Simulation summary

A C atom (in C2H5S; bonded to 3 H and C) of reacted EtSH (split into C2H5S (on Hf) and H (on O)) on clean (001) face of HfO2 in the monoclinic phase (surface concentration Γ = 0.95 nm⁻²) was studied in r2SCAN ΔSCF on r2SCAN+rVV10 geometries (remark: not checked against measurements; the surface is metastable, as it has a lower form; other products may be lower), where its core-level C 1s binding-energy shift (relative to C bonded to 3 H and C in gaseous EtSH) equals -0.72 eV, its initial-state part of the C 1s shift (relative to C bonded to 3 H and C in gaseous EtSH) equals 0.39 eV and its final-state (screening) part of the C 1s shift (relative to C bonded to 3 H and C in gaseous EtSH) equals -1.11 eV. A C atom (bonded to H and 2 C; one of 2 alike) of intact adsorbed aniline on bare Ru(0001) slab (surface concentration Γ = 0.99 nm⁻²) was studied in r2SCAN ΔSCF on r2SCAN+rVV10 geometries (remark: not checked against measurements), where its core-level C 1s binding-energy shift (relative to C bonded to H and 2 C in gaseous aniline, 1.39 and 1.39 Å from its heavy neighbours, after adding the adsorbate-free surface's work function) equals -0.37 eV, its initial-state part of the C 1s shift (relative to C bonded to H and 2 C in gaseous aniline, 1.39 and 1.39 Å from its heavy neighbours, after adding the adsorbate-free surface's work function) equals 2.72 eV and its final-state (screening) part of the C 1s shift (relative to C bonded to H and 2 C in gaseous aniline, 1.39 and 1.39 Å from its heavy neighbours, after adding the adsorbate-free surface's work function) equals -3.09 eV. A C atom (bonded to H and 2 O, and to Si of the surface) of intact adsorbed HCOOH on clean (010) face of orthorhombic NiSi (Pnma, shortest axis b) (surface concentration Γ = 0.89 nm⁻²) was studied in PBEsol ΔSCF on r2SCAN+rVV10 geometries (remark: not checked against measurements; the thin slab distorts; the surface is metastable, as it has a lower form), where its core-level C 1s binding-energy shift (relative to C bonded to H and 2 O in gaseous HCOOH, after adding the adsorbate-free surface's work function) equals -4.06 eV. A C atom (bonded to 3 H and C) of intact adsorbed BuPO3H2 on dried a-SiO2 with strained, exposed Si atoms and 1.4 free OH groups per nm² (surface concentration Γ = 0.69 nm⁻²) was studied in HSE06 ΔSCF on r2SCAN+rVV10 geometries (remark: not checked against measurements; one small patch, and a learned potential made the glass; the surface is metastable, as it has a lower form; at best metastable, as a reacted form is lower), where its core-level C 1s binding-energy shift (relative to C bonded to 3 H and C in gaseous BuPO3H2) equals 0.22 eV. A C atom (bonded to H, 2 C and Mg; one of 2 alike) of intact adsorbed MgCp2 on OH-terminated amorphous Al2O3 (7.2 OH nm⁻²) (surface concentration Γ = 0.90 nm⁻²) was studied in r2SCAN ΔSCF on r2SCAN+rVV10 geometries (remark: not checked against measurements; one small patch, and a learned potential made the glass; the surface is metastable, as it has a lower form; partly dissociated, with a bond stretched by over 18%; a bond of the surface opens), where its core-level C 1s binding-energy shift (relative to C bonded to H, 2 C and Mg in gaseous MgCp2) equals -2.06 eV, its initial-state part of the C 1s shift (relative to C bonded to H, 2 C and Mg in gaseous MgCp2) equals -1.05 eV and its final-state (screening) part of the C 1s shift (relative to C bonded to H, 2 C and Mg in gaseous MgCp2) equals -1.01 eV. A C atom (bonded to O and 2 C; one of 2 alike) of intact adsorbed acetylacetone (enol) on Mo(110), with half a layer of O in threefold hollows (2×1) (coverage 0.89 per nm²) was studied in RPBE ΔSCF on r2SCAN+rVV10 geometries (remark: not checked against measurements; at best metastable, as a reacted form is lower), where its core-level C 1s binding-energy shift (relative to C bonded to O and 2 C in gaseous Hacac, 1.31, 1.38 and 1.49 Å from its heavy neighbours, after adding the adsorbate-free surface's work function) equals -1.94 eV. Within HSE06 ΔSCF on r2SCAN geometries, interstitial C next to interstitial H in C (space group Fd-3m) (charge -1, atom: C with 1 H at 1.01 Å and 3 C at 1.31 to 1.44 Å, part of the defect) (remark: such values missed their lab check; it made C-H's shift too negative) is found to have a core-level C 1s binding-energy shift (relative to the perfect crystal) of -4.05 eV. A C atom (bonded to H, 2 C and Mg; one of 4 alike) of intact adsorbed MgCp2 on bare Cu(111) slab (surface concentration Γ = 1.14 nm⁻²) was studied in r2SCAN ΔSCF on r2SCAN+rVV10 geometries (remark: not checked against measurements; partly dissociated, with a bond stretched by over 18%; at best metastable, as a reacted form is lower), where its core-level C 1s binding-energy shift (relative to C bonded to H, 2 C and Mg in gaseous MgCp2, after adding the adsorbate-free surface's work function) equals -1.05 eV, its initial-state part of the C 1s shift (relative to C bonded to H, 2 C and Mg in gaseous MgCp2, after adding the adsorbate-free surface's work function) equals 1.05 eV and its final-state (screening) part of the C 1s shift (relative to C bonded to H, 2 C and Mg in gaseous MgCp2, after adding the adsorbate-free surface's work function) equals -2.10 eV.